Simulation summary

## hexagonal NbN in P-6m2, Cl_{i} center, kick-out configuration with Cl on the N site, in equilibrium with 1 bar Cl2, provided no compound precipitates
PBEsol on rescaled r2SCAN geometries results
remark: not checked against measurements; the small cell strains the interstitial, raising its energy
log10 of the chlorine solubility (atoms per host atom) at 100 °C: -110.6
log10 of the chlorine solubility (atoms per host atom) at 400 °C: -63.4
log10 of the chlorine solubility (atoms per host atom) at 800 °C: -41.4

## hexagonal Ti in P63/mmc, Cl_{i} center, P_HCl = P_H2 = 1 bar, solid solution only, compounds not considered
r²SCAN results
remark: not checked against measurements
log10 of the chlorine solubility (atoms per host atom) at 100 °C: -9.6
log10 of the chlorine solubility (atoms per host atom) at 400 °C: -7.7
log10 of the chlorine solubility (atoms per host atom) at 800 °C: -6.8

## Nb in Im-3m, Cl trapped at a vacancy, vacancies in equilibrium, under 1 bar of Cl2, if no compound forms
PBEsol on rescaled r2SCAN geometries results
remark: not checked against measurements
log10 of the chlorine solubility (atoms per host atom) at 100 °C: -15.9
log10 of the chlorine solubility (atoms per host atom) at 400 °C: -10.3
log10 of the chlorine solubility (atoms per host atom) at 800 °C: -7.7

## cubic W in Pm-3n, Cl_{i} center, at 1 bar Cl2, assuming no compound formation
r2SCAN+rVV10 on rescaled r2SCAN geometries results
remark: not checked against measurements
log10 of the chlorine solubility (atoms per host atom) at 100 °C: -89.4
log10 of the chlorine solubility (atoms per host atom) at 400 °C: -51.9
log10 of the chlorine solubility (atoms per host atom) at 800 °C: -34.4

## hexagonal Ta2AlC in P63/mmc, Cl_{i} center, at 1 bar Cl2, assuming no compound formation
RPBE on rescaled r2SCAN geometries results
remark: not checked against measurements
log10 of the chlorine solubility (atoms per host atom) at 100 °C: -40.0
log10 of the chlorine solubility (atoms per host atom) at 400 °C: -24.5
log10 of the chlorine solubility (atoms per host atom) at 800 °C: -17.3

## HfB2 in P6/mmm, interstitial Cl, under 1 bar each of HCl and H2, if no compound forms
RPBE on rescaled r2SCAN geometries results
remark: not checked against measurements
log10 of the chlorine solubility (atoms per host atom) at 100 °C: -182.3
log10 of the chlorine solubility (atoms per host atom) at 400 °C: -103.6
log10 of the chlorine solubility (atoms per host atom) at 800 °C: -66.9